Computed values

Crystal  Space group  Method  Shear modulus (Hill average) [GPa]  Young's modulus (Hill average) [GPa]  Elastic constant C11 [GPa]  Elastic constant C12 [GPa]  Elastic constant C13 [GPa]  Elastic constant C33 [GPa]
Zr4C2SbS  P-6m2  SevenNet-l3i5 (machine-learned potential)  59.46  157.2  222.1  98.68  113.8  227.0